DFT results

orthorhombic Ni2Si in #62, Mn dopant on a Si site by DFT (r2SCAN) => Mn Bader charge 0.71 e, local magnetic moment on Mn 3.67 μB, relaxation volume ΔV_rel 2.9 Å³, shortest manganese-nickel distance 2.39 Å, shortest manganese-silicon distance 2.95 Å